reduced-density amorphous InGaZnO4 (ρ = 4.75 g cm⁻³), O atom (of a hydroxyl; neighbours Zn at 2.00 Å (which has 4 O), In at 2.33 Å (5 O), In at 2.48 Å (4 O); H at 0.971 Å; 0.97 Å from the defect) at interstitial H (charge -1; as a hydroxyl; nearest metals Zn at 2.5 Å, In at 2.8 Å, Ga at 2.9 Å, In at 2.9 Å and Ga at 3.5 Å) by DFT-r2SCAN (remark: such values missed their lab check; a learned potential made the glass; it may ionize in a larger cell; metals trap two of the electrons, and in HSE06 such forms are almost never as stable as charge +1; includes a lasting rearrangement of the glass) → ¹⁷O NMR quadrupolar coupling parameter C_Q -6.36 MHz, asymmetry parameter of the nuclear quadrupole interaction 0.27